Calculated properties

Q: What does strained cells' stresses (r2SCAN+rVV10) give for rhombohedral tetraphosphorus triselenide (No. 160) (temperature: 600, bands: hse06, carriers: holes, doping: 21)?
A: The longitudinal elastic constant supplied to AMSET is 21 GPa.

Task: estimate the r2SCAN+rVV10 result for the rhombohedral CsHg3Cd3GeAs3Se12 (11-20) surface (No. 146) (remark: may be polar).
Answer: γ_surf 0.5 J/m2

Q: What does r2SCAN meta-GGA give for trigonal ZrTi3Ta16N24 (No. 149)?
A: The bulk modulus K is 297 GPa.

Q: What does r2SCAN+rVV10 give for the monoclinic Rb2TlP7 (0 0 1) surface (No. 9) (remark: perhaps lowered by a distortion)?
A: The γ_surf is 0.3 J/m2.